Computed values

Calculations on Ti₄N₂PSe in #187 with r²SCAN yield an intrinsic resistivity at 300 K of 24 μΩ cm. With GFN1-xTB (tight binding), we obtain for AgCu₈ in #139 a frequency of the lowest Γ-point optical mode (negative values denote imaginary frequencies) of 73.34 cm-1. With LDA, we obtain for Al₅PBi₂Sb₂ in #160 ((0001) in-plane biaxial strain of +1.6%) a frequency of the lowest Γ-point optical mode (negative values denote imaginary frequencies) of 30.73 cm-1. Calculations on CsNbCl₆ (cesium hexachloroniobate(V)) in #148 (at p = 4 GPa) with PET-MAD-S 1.6 (machine-learned potential) yield a frequency of the lowest Γ-point optical mode (negative values denote imaginary frequencies) of 71.14 cm-1.